{"formula": "YPdTl", "sg": "P31m", "case": "Au substituting for Tl, 1 in 9", "xc": "rev-vdW-DF2", "remark": "doubtful: it includes the strain energy of another functional's geometry", "substitution energy [eV]": -0.5}
{"formula": "AgSe3I", "sg": "Pmna", "case": "Br-for-Se substitution (Br_Se) (3-fold site), 1 out of 24", "xc": "DFT (PBEsol)", "remark": "doubtful", "net spin moment of the cell [μB]": 0.333, "largest spin moment on one atom [μB]": 0.104}
{"formula": "HfCuZn", "sg": "P31m", "xc": "r2SCAN+SOC", "density of states within about 0.4 eV of the Fermi level [states/eV per atom]": 0.560}
{"formula": "Mg6Bi2N", "sg": "Fm-3m", "xc": "WC", "density of states within about 0.4 eV of the Fermi level [states/eV per atom]": 0.343}